Calculated properties

r2SCAN meta-GGA run on hafnium manganese phosphide (HfMnP) [Pnma, no. 62] finished: (BH)max upper limit (r2SCAN, self-consistent) = 63 kJ/m³, r2SCAN saturation magnetization μ_0M_s = 0.56 T